Crystal  Symmetry  Theory  Remark  Result
La4BiSe3  Pmmm  r2SCAN+rVV10  -  La 5d electron count per atom (filled states) 2.1; La 4f electron count per atom (filled states) 0.2; lanthanum 4f band centre (filled states only, Fermi level at zero) -2.10 eV; Bi 6s electron count per atom (filled states) 1.5; bismuth 6s band centre (filled states only, Fermi level at zero) -11.00 eV; Bi 6p electron count per atom (filled states) 3.6
SrMgCl4  I4_1/a  HSE06 hybrid DFT  -  calculated bandgap energy 6.70 eV
Cs2VSe3  Cmcm  HSE06 hybrid DFT  -  calculated smallest direct gap 1.42 eV
SrMgPd  P-62m  r2SCAN meta-GGA  -  volume-specific absorption cross-section σ_abs/V of a small sphere in H₂O (400–700 nm) 35 μm²/μm³; volume-specific absorption cross-section σ_abs/V of a small sphere in H₂O (700–1350 nm) 4.3 μm²/μm³
Y4CoGa  C2/c  r2SCAN meta-GGA  -  formation energy from the elements -0.25 eV atom⁻¹
Nd3DyS6  R-3  HSE06 hybrid DFT  4f levels left out  calculated bandgap energy 3.53 eV
Ba3Sb2O  Cmcm  r2SCAN+rVV10  -  shortest Ba–O distance 2.56 Å; closest Sb–Sb contact distance 2.86 Å
CsTiCl5  Imm2  r2SCAN+rVV10  -  shortest Ti–Cl distance 2.23 Å; shortest Cs–Cl distance 3.45 Å
Cs2TlBr3  C2/m  r2SCAN meta-GGA  -  Eg (r2SCAN, no SOC) 4.12 eV
orthorhombic Sr2Si  Pnma  r2SCAN meta-GGA  -  calculated smallest direct gap 0.62 eV
Y2Hf2Ir3  R-3m  r2SCAN meta-GGA  -  elastic constant C11 231 GPa; elastic constant C12 93.0 GPa; elastic constant C13 84.5 GPa; elastic constant C33 132 GPa; elastic constant C44 76.3 GPa; elastic constant C14 21.5 GPa
La2CoGaSn  P4/mmm  r2SCAN meta-GGA  -  density of states at the Fermi energy including spin-orbit interaction 0.48 per eV per atom
RbBrO3  R3m  r2SCAN meta-GGA  -  ab-plane hole mass 4.6 mₑ; hole effective mass along c 1.4 mₑ
Yb5Si3C  P6_3/mcm  r2SCAN meta-GGA  -  calculated density 8.28 g/cc
V3W2Mo  Cmmm  r2SCAN meta-GGA  -  V 3d projected DOS at the Fermi level (states/eV per V atom) 1.10; W 5d projected DOS at the Fermi level (states/eV per W atom) 0.41; Mo 4d projected DOS at the Fermi level (states/eV per Mo atom) 0.40
Ca3Mn2Cu2As4  P-3m1  r2SCAN meta-GGA  -  Mn 3d electron count per atom (filled states) 5.5; centre of gravity of the occupied Mn 3d states with respect to the top of the valence band -3.95 eV; Cu 3d electron count per atom (filled states) 9.8; centre of gravity of the occupied Cu 3d states with respect to the top of the valence band -3.50 eV; As 4s electron count per atom (filled states) 1.7; centre of gravity of the occupied As 4s states with respect to the top of the valence band -11.66 eV